We ran r²SCAN with semicore states on an O atom (bonded to 2 Ga and 1 Zn at 1.87 to 1.96 Å) in a-InGaZnO4 (low density, 5.24 g/cc) (defect-free quenched configuration #8) (remark: such values missed their lab check; a learned potential made the glass) and found that its C_Q(¹⁷O) is 4.53 MHz.